Computed values

With r²SCAN, we obtain for Na₅AlS₄ (sodium aluminum sulfide) [P2₁/m] a hole mass (at 6° from the normal to the bc plane) of 3.2 m_e, a hole mass (along b) of 3.6 m_e and a hole mass (at 6° from c) of 15 m_e.

With r2SCAN+rVV10, we obtain for YKTeS [R3m] a hole mass (in the ab plane) of 0.47 m_e and a hole mass (along c) of 4.1 m_e.

Calculations on CrPSe₄ [C2/m] with r2SCAN+rVV10 yield a hole mass (along b) of 0.64 m_e, a hole mass (normal to the bc plane) of 1.1 m_e and a hole mass (along c) of 22 m_e.

Calculations on Ba₃MnU₂S₉ (barium manganese uranium sulfide) [P-3m1] with r2SCAN+rVV10 yield a hole mass (in the ab plane) of 12 m_e.

With r²SCAN, we obtain for AlSO₅H [C2/c] a hole mass (at 9° from the normal to the bc plane) of 1.5 m_e, a hole mass (at 9° from c) of 4.4 m_e and a hole mass (along b) of 5.2 m_e.

With r2SCAN+rVV10, we obtain for K2B2Se7 [C2/c] a hole mass (at 9° from c) of 1.0 m_e, a hole mass (along b) of 1.6 m_e and a hole mass (at 9° from the normal to the bc plane) of 6.4 m_e.

Calculations on BaSiO₃ [C2/c] with r²SCAN yield a hole mass (at 11° from c) of 7.2 m_e, a hole mass (along b) of 21 m_e and a hole mass (at 11° from the normal to the bc plane) of 36 m_e.

With r²SCAN, we obtain for Ca3Cr2H12 [P-3m1] a hole mass (in the ab plane) of 16 m_e and a hole mass (along c) of 22 m_e.

Calculations on Ba₂₀Ru₁₁IrO₄₈ (barium ruthenium iridium oxide) [Pm] with r²SCAN yield a hole mass (along b) of 3.9 m_e.

With r2SCAN+rVV10, we obtain for Cs2CN2 [Immm] a hole mass (along b) of 1.3 m_e, a hole mass (along c) of 2.1 m_e and a hole mass (along a) of 3.1 m_e.

Calculations on OsClF₃ [P-1] with r2SCAN+rVV10 yield a hole mass (at 10° from [01−1]) of 16 m_e.

Calculations on CsGeI₂Br [Cm] with r2SCAN+rVV10 yield a hole mass (at 5° from a) of 0.085 m_e, a hole mass (along b) of 0.10 m_e and a hole mass (at 5° from the normal to the ab plane) of 0.27 m_e.

Experimentally, ZnSiP2 (I-42d) has a hole mass of 0.4 m_e (300 K, Hall effect). With r²SCAN, we obtain for chalcopyrite ZnSiP₂ [I-42d] a hole mass (in the ab plane) of 0.49 m_e and a hole mass (along c) of 0.42 m_e.

With r2SCAN+rVV10, we obtain for C₇H₁₅ClN₂O₄ [P1] a hole mass (at 10° from [01−1]) of 3.4 m_e, a hole mass (at 13° from a) of 6.4 m_e and a hole mass (at 13° from [011]) of 39 m_e.

With r2SCAN+rVV10, we obtain for Sr₃Nd₂UAs₆ (strontium neodymium uranium arsenide) [C2/m] a hole mass (at 4° from the normal to the bc plane) of 0.69 m_e, a hole mass (along b) of 1.5 m_e and a hole mass (at 4° from c) of 1.8 m_e.

With r²SCAN, we obtain for Li₂SrCu₂N₂ (lithium strontium copper nitride) [I4₁/amd] a hole mass (in the ab plane) of 1.1 m_e.

Calculations on Pb₂Bi₂O₇ (lead bismuth oxide) [Cm] with r²SCAN yield a hole mass (at 11° from the normal to the bc plane) of 2.0 m_e, a hole mass (along b) of 2.3 m_e and a hole mass (at 11° from c) of 3.8 m_e.

Calculations on Cm₄Po₃S₄ [C2/m] with r2SCAN+rVV10 yield a hole mass (at 6° from [10−1]) of 0.18 m_e, a hole mass (at 6° from [101]) of 0.86 m_e and a hole mass (along b) of 4.2 m_e.

Calculations on Mg₃₀CrVO₃₂ (magnesium chromium vanadium oxide) [P4/mmm] with r2SCAN+U yield a hole mass (along c) of 13 m_e.

Calculations on Na₃Ce₂PuTe₆ (sodium cerium plutonium telluride) [C2/m] with r2SCAN+rVV10 yield a hole mass (along b) of 28 m_e.

With r2SCAN+rVV10, we obtain for Li₃YBr₆ (lithium yttrium bromide) [C2/c] a hole mass (at 2° from the normal to the ab plane) of 1.0 m_e, a hole mass (at 2° from a) of 3.8 m_e and a hole mass (along b) of 4.1 m_e.

Calculations on ReRb₂I₂Br₄ [I4/m] with r2SCAN+rVV10 yield a hole mass (in the ab plane) of 1.5 m_e.

With r²SCAN, we obtain for Ba₃Gd₄O₉ (barium gadolinium oxide) [R3] a hole mass (in the ab plane) of 7.8 m_e and a hole mass (along c) of 3.8 m_e.

Calculations on RbBe₂RhF₈ (rubidium beryllium rhodium fluoride) [R-3m] with r²SCAN yield a hole mass (in the ab plane) of 6.7 m_e.

Calculations on Zn₄MnTe₅ (zinc manganese telluride) [Cm] with r2SCAN+rVV10 yield a hole mass (at 5° from [10−1]) of 0.45 m_e, a hole mass (at 21° from the normal to the ab plane) of 0.67 m_e and a hole mass (along b) of 1.2 m_e.

With r2SCAN+rVV10, we obtain for ReCs₂Br₂Cl₄ [I4/mmm] a hole mass (in the ab plane) of 3.3 m_e and a hole mass (along c) of 46 m_e.

Calculations on Cr₂O₂BrF [Pmm2] with r2SCAN+U+rVV10 yield a hole mass (along b) of 0.51 m_e and a hole mass (along a) of 6.3 m_e.

Calculations on Li2PbSiSe4 [Cm] with r²SCAN yield a hole mass (along b) of 0.55 m_e, a hole mass (at 11° from the normal to the ab plane) of 0.58 m_e and a hole mass (at 11° from a) of 1.1 m_e.

Calculations on NiTmO₃ perovskite [P2₁/c] with r2SCAN+U yield a hole mass (at 15° from the normal to the ab plane) of 0.44 m_e, a hole mass (along b) of 1.1 m_e and a hole mass (at 15° from a) of 1.7 m_e.

With r²SCAN, we obtain for MgPtO₃ (magnesium platinum oxide) [Cmcm] a hole mass (along c) of 1.7 m_e, a hole mass (along a) of 1.9 m_e and a hole mass (along b) of 16 m_e.

With r²SCAN, we obtain for Li₄Tm₃YS₈ (lithium thulium yttrium sulfide) [R-3m] a hole mass (in the ab plane) of 2.1 m_e and a hole mass (along c) of 0.46 m_e.

Calculations on MnNaBrCl₂ [Cmcm] with r2SCAN+U yield a hole mass (along a) of 0.55 m_e and a hole mass (along c) of 6.9 m_e.